harmonic transition-state theory on optB88-vdW//rev-vdW-DF2 gives the reaction Ir(MeCp)(chd)* → Ir(cyclo[CH2CHCHCHCHCH])(MeCp)* + H* on Ir(211) precovered with 1.6 (MeCp) per nm² (1.82 nm² cell, chd: 1,3-cyclohexadiene) (remark: the same calculation in rev-vdW-DF2 missed its lab check on clean surfaces' barriers; an adsorbate's ring lies on the surface, and has nearly left its metal; may be too fast, as any rise to the separated fragments isn't counted) a log10 of the forward rate coefficient in s⁻¹ at 200 °C of 2.7, a log10 of the forward rate coefficient in s⁻¹ at 300 °C of 4.4 and a log10 of the forward rate coefficient in s⁻¹ at 400 °C of 5.7.